{"compound": "TlMgNpBr6", "space_group": "P-31c", "method": "r²SCAN+rVV10", "calculated bandgap energy [eV]": 1.95}